Simulation summary

Formula	Case	Functional	Remark	Result
reaction MoH2Cp2* → MoH2(cyclo[CCHCHCHCH])(Cp)* + H* on Mo(321) precovered with 6.6 CO per nm²	supercell area of 1.67 nm²	harmonic transition-state theory on RPBE//rev-vdW-DF2	the barrier may be too low, as DFT didn't follow the whole path; DFT didn't follow the whole path; may be too fast, as any rise to the separated fragments isn't counted	log10 of the reactive sticking coefficient at 300 °C, neglecting site blocking by the layer -5.7
splitting of surface-bound SiHCl₃ into surface-bound SiHCl₂ and Cl on the Ni/Si-terminated (111) face of NiSi already carrying 8.6 CO adsorbates per square nanometer	supercell area of 1.16 nm²	harmonic transition-state theory on rev-vdW-DF2	this method missed its lab check on clean surfaces' barriers; the barrier may be too high, as the path starts above the reactants' lowest state; the surface itself rearranges; the layer rearranges into a higher form than its reference, and a lower one may exist; further bonds break past the saddle	log10 of the reactive sticking coefficient at 300 °C, neglecting site blocking by the layer -21.1
the reaction Nb(CH3)3Cl2* → Nb(CH2)(CH3)2Cl2* + H* on Si-terminated NbSi2(10-12) precovered with 3.3 N(CH3)2 per nm²	1.53 nm² cell	harmonic transition-state theory on RPBE//rev-vdW-DF2	the layer rearranges into a higher form than its reference, and a lower one may exist; the search may have missed a lower arrangement of the layer; may be too fast, as any rise to the separated fragments isn't counted	log10 of the reactive sticking coefficient at 300 °C, neglecting site blocking by the layer -30.4
Ru(CO)₄* → Ru(CO)₃* + CO* on NH-precovered Ru(0001) (7.9 NH/nm²)	supercell area of 1.02 nm²	harmonic transition-state theory on rev-vdW-DF2	this method missed its lab check on clean surfaces' barriers; the layer rearranges into a higher form than its reference, and a lower one may exist; may be too fast, as any rise to the separated fragments isn't counted	log10 of the reactive sticking coefficient at 300 °C, neglecting site blocking by the layer 0.0
reaction Ir(C2H4)2(acac)* → Ir(C2H4)2* + acac* on Ir(211) precovered with 7.7 CO per nm²	1.82 nm² cell, acac: acetylacetonate	harmonic transition-state theory on RPBE//rev-vdW-DF2	the barrier may be too high, as the path starts above the reactants' lowest state; DFT didn't follow the whole path; may be too fast, as any rise to the separated fragments isn't counted	log10 of the reactive sticking coefficient at 300 °C, neglecting site blocking by the layer -41.2
SiH₂Cl₂(ads) → SiHCl₂(ads) + H(ads) on Si-terminated tetragonal WSi₂(112), CO-precovered at 9.6 nm⁻²	supercell area of 1.24 nm²	harmonic transition-state theory on r2SCAN+rVV10//rev-vdW-DF2	the same calculation in rev-vdW-DF2 missed its lab check on clean surfaces' barriers; the layer has a lower arrangement that the search missed; the surface itself rearranges; counts from the reactant's rearranged layer; the top may be too high, as its layer is in a higher form than the reactant's; the search may have missed a lower arrangement of the layer; may include a further rebuilding of the surface; the layer is metastable; only an estimate, as no saddle converged	log10 of the reactive sticking coefficient at 300 °C, neglecting site blocking by the layer -16.7
reaction Co(acac)3* → Co(CH3C(O)CHC(CH2)O)(acac)2* + H* on Si-terminated CoSi2(111) precovered with 5.4 Cl per nm²	1.49 nm² cell, acac: acetylacetonate	harmonic transition-state theory on RPBE//rev-vdW-DF2	any barrier to entering the layer is left out; may be too fast, as any rise to the separated fragments isn't counted	log10 of the reactive sticking coefficient at 300 °C, neglecting site blocking by the layer -35.1
the reaction CH3OH* → CH3O* + H* on Rh(111) precovered with 1.3 acac per nm²	1.57 nm² cell, acac: acetylacetonate	harmonic transition-state theory on RPBE//rev-vdW-DF2	any barrier to entering the layer is left out	log10 of the reactive sticking coefficient at 300 °C, neglecting site blocking by the layer -10.3
the reaction Al(EtCp)Cl2* → Al(EtCp)Cl* + Cl* on Al-terminated NiAl(100)	-	harmonic transition-state theory on optB88-vdW//rev-vdW-DF2	the same calculation in rev-vdW-DF2 missed its lab check on barriers	log10 of the reaction probability per gas-surface collision at 300 °C 0.0
decomposition of SiH₃CH₃* to CH₃* + SiH₃* on C54-structured TiSi₂(111) with Si termination and a precoverage of 10.3 Cl/nm²	supercell area of 1.36 nm²	harmonic transition-state theory on optB88-vdW//rev-vdW-DF2	the same calculation in rev-vdW-DF2 missed its lab check on clean surfaces' barriers; the layer has a lower arrangement that the search missed; the barrier may be too high, as the path starts above the reactants' lowest state; the surface itself rearranges; counts from the reactant's rearranged layer; the top may be too high, as its layer is in a higher form than the reactant's; may include a further rebuilding of the surface	log10 of the reactive sticking coefficient at 300 °C, neglecting site blocking by the layer -28.2
reaction Cu(P(CH3)3)(acac)* → Cu(P(CH3)3)* + acac* on Al-terminated θ-CuAl2(001) precovered with 1.6 acac per nm²	1.83 nm² cell, acac: acetylacetonate	harmonic transition-state theory on optB88-vdW//rev-vdW-DF2	the same calculation in rev-vdW-DF2 missed its lab check on clean surfaces' barriers; the layer rearranges into a higher form than its reference, and a lower one may exist; any barrier to entering the layer is left out; only an estimate, as no saddle converged; may be too fast, as any rise to the separated fragments isn't counted	log10 of the reactive sticking coefficient at 300 °C, neglecting site blocking by the layer 0.0
MoOCl₄(ads) → MoOCl₃(ads) + Cl(ads) on Si-terminated tetragonal MoSi₂(112), CH₃-precovered at 6.5 nm⁻²	supercell area of 1.24 nm²	harmonic transition-state theory on optB88-vdW//rev-vdW-DF2	the same calculation in rev-vdW-DF2 missed its lab check on clean surfaces' barriers; the layer has a lower arrangement that the search missed; the barrier may be too high, as the path starts above the reactants' lowest state; the surface itself rearranges; the layer rearranges into a higher form than its reference, and a lower one may exist; may include a further rebuilding of the surface; any barrier to entering the layer is left out; may be too fast, as any rise to the separated fragments isn't counted	log10 of the reactive sticking coefficient at 300 °C, neglecting site blocking by the layer 0.0
the reaction RuCl2(CO)3* → RuCl(CO)3* + Cl* on Ru/Si-terminated CsCl-type RuSi(110) precovered with 6.2 CH3 per nm²	0.97 nm² cell	harmonic transition-state theory on rev-vdW-DF2	this method missed its lab check on clean surfaces' barriers; the barrier may be too high, as the path starts above the reactants' lowest state; the saddle has no imaginary mode on a rigid slab; the surface itself rearranges; the layer rearranges into a higher form than its reference, and a lower one may exist; may be too fast, as any rise to the separated fragments isn't counted	log10 of the reactive sticking coefficient at 300 °C, neglecting site blocking by the layer -1.7
reaction SiH3N(CH3)2* → N(CH3)2* + SiH3* on Si-terminated MnP-type RhSi(011) (axes b < a < c) precovered with 3.8 N(CH3)2 per nm²	supercell area of 1.58 nm²	harmonic transition-state theory on rev-vdW-DF2	this method missed its lab check on clean surfaces' barriers; the layer rearranges into a higher form than its reference, and a lower one may exist; any barrier to entering the layer is left out; only an estimate, as no saddle converged; may be too fast, as any rise to the separated fragments isn't counted	log10 of the reactive sticking coefficient at 300 °C, neglecting site blocking by the layer -5.7